First-principles data

r2SCAN + spin-orbit coupling predicts that C16H6O8Pb2 in C2/m has a VB spin splitting of 0.00 meV, a valence-band spin-splitting coefficient α of 0.00 eV Å, a SOC-induced conduction-band spin splitting of 0.00 meV and a SOC-induced spin-splitting parameter α (conduction band) of 0.00 eV Å.